When Na at the Mo position (NaMo) in rhombohedral molybdenum disulfide is calculated with DFT-HSE06 (remark: a charge may not be stable), the trap depth Ec − Et (3-/2-) is 0.06 eV.

We ran HISS on the F-for-O substitution in amorphous Ga-Zn oxide with 2 Ga to every 1 Zn (in place of an O atom that had two Ga neighbors at 1.84 and 1.88 Å and one Zn neighbor at 1.96 Å) (remark: a learned potential made the glass; not checked against measurements; one site in one model; one of its charges may have a lower form; includes a lasting rearrangement of the glass) and found that its trap depth Ec − Et (-/+) is -0.27 eV.

We ran HISS on O interstitial in amorphous In-Ga-Zn-O (In:Ga:Zn = 3:1:2) (where the defect of charge 0 is a peroxide species, first O coordinated to Ga at 1.86 Å and In at 2.27 Å, second to Zn at 2.02 Å and In at 2.32 Å) (remark: a learned potential made the glass; not checked against measurements, and a related check on crystals missed; a single hole may be bound too weakly; one site in one model) and found that its trap depth Ec − Et (-/0) is 0.48 eV.

We ran DFT-HSE06 on F on O's site in amorphous Ga-Zn oxide (Ga:Zn = 5:1) (at an O site originally bonded to Ga at 1.84 Å, Ga at 1.88 Å, Ga at 1.90 Å) (remark: a learned potential made the glass; not checked against measurements; one site in one model; includes a lasting rearrangement of the glass) and found that its trap depth Ec − Et (-/+) is -0.03 eV.

When the Cl-for-O substitution in amorphous In-Zn oxide with 2 In to every 1 Zn (substituting an O whose pristine bonds were Zn 1.87 Å, In 2.04 Å, Zn 2.05 Å) is calculated with HSE06 (relaxed in HSE06) (remark: a learned potential made the glass; not checked against measurements; one site in one model; one of its charges may have a lower form; includes a lasting rearrangement of the glass), the trap depth Ec − Et (-/+) is -0.94 eV.

We ran HSE06 (relaxed in HSE06) on O interstitial defect in amorphous InGaZnO₄, cooling rate = 270 K/ps (site that relaxes to a peroxide ion in charge state 0, with one O bonded to two Ga at 1.98 and 2.12 Å and the second O to two In at 2.09 and 2.22 Å) (remark: a learned potential made the glass; not checked against measurements, and a related check on crystals missed; one site in one model; includes a lasting rearrangement of the glass; a lower form of another sort isn't counted) and found that its trap depth Ec − Et (2-/-) is 1.91 eV and its trap level Et − Ev (2-/-) is 0.49 eV.

When N on O's site in amorphous Ga-Zn oxide (Ga:Zn = 1:1) (at an O site originally bonded to Ga at 1.85 Å, Ga at 1.89 Å, Zn at 2.12 Å, Zn at 2.25 Å) is calculated with HISS (remark: a learned potential made the glass; not checked against measurements, and a related check on crystals missed; one site in one model), the trap depth Ec − Et (-/+) is 2.04 eV and the trap level Et − Ev (-/+) is 1.72 eV.

When self-trapped holes (a peroxide at charge +2) in amorphous In-Ga oxide (In:Ga = 1:5) (on atoms within a few Å of an O site at the top of the valence band, originally bonded to Ga at 1.77 Å, Ga at 1.78 Å) is calculated with DFT-r2SCAN (remark: a learned potential made the glass; not checked against measurements, and a related check on crystals missed; a single hole may be bound too weakly; one site in one model), the trap depth Ec − Et (+/2+) is 1.73 eV, the donor ionization energy (0/+) is 1.87 eV, the trap level Et − Ev (+/2+) is 0.26 eV and the trap level Et − Ev (0/+) is 0.12 eV.

When amorphous tin zinc oxide (Sn:Zn = 1:1 in atomic ratio) with interstitial hydrogen (S4 (155-atom structural model)) is calculated with HISS (remark: a learned potential made the glass; not checked against measurements), the depth of the (+1/-1) level below the conduction band edge with each charge state at its most stable site and only the hydride counted at -1 is -0.80 eV and the (+1/-1) charge transition level below the conduction band minimum, between the most stable site of each charge state is -0.04 eV.

When amorphous indium gallium oxide (In:Ga = 1:2 in atomic ratio) with interstitial oxygen (at the position where it settles into a peroxide moiety at charge 0, one O bridging Ga atoms at 1.91 and 1.94 Å, the other bridging Ga atoms at 1.99 and 2.03 Å) is calculated with DFT-HSE06 (remark: a learned potential made the glass; not checked against measurements, and a related check on crystals missed; the RPA puts such levels lower in energy; one site in one model; includes a lasting rearrangement of the glass), the trap depth Ec − Et (2-/0) is 1.11 eV.

When N-site Ag substitutional in a freestanding hexagonal BN sheet is calculated with rev-vdW-DF2 (remark: the conduction band edge is a weakly bound state; such values missed their lab check), the trap depth Ec − Et (+/2+) is 5.70 eV and the donor ionization energy (0/+) is 3.72 eV.

When amorphous tin zinc oxide (Sn:Zn = 1:2 in atomic ratio) with interstitial hydrogen (S5 (154-atom structural model)) is calculated with HISS (remark: a learned potential made the glass; not checked against measurements), the depth of the (+1/-1) level below the conduction band edge with each charge state at its most stable site and only the hydride counted at -1 is -0.42 eV and the (+1/-1) charge transition level below the conduction band minimum, between the most stable site of each charge state is 0.24 eV.